When the initial uptake of Hf(NO3)4 after the inhibitor bis(dimethylamino)dimethylsilane (100 Pa; a full layer wherever it stays) on bare Cu(111) versus amorphous SiO2 with 4.1 OH per nm² (precursor at 10 Pa) is calculated with transition-state theory on rev-vdW-DF2//r²SCAN+rVV10 (no better than guessing on published processes) (remark: this method missed its lab check on sticking probabilities; first steps on ideal surfaces, not a film's selectivity; one patch of a glass that a learned potential made; the slab has a lower form; this approach missed its lab check on selectivity; uptake on Cu(111) may be too high; uptake on SiO2 is rough), the decadic logarithm of the uptake rate ratio r(Cu(111))/r(SiO2) at 150 °C is 14.0 and the decadic logarithm of the uptake rate ratio r(Cu(111))/r(SiO2) at 250 °C is 12.5.